First-principles data

Ge$_2$Sb$_4$Si (P2$_1$/m) by r²SCAN => formation energy 0.3 eV/atom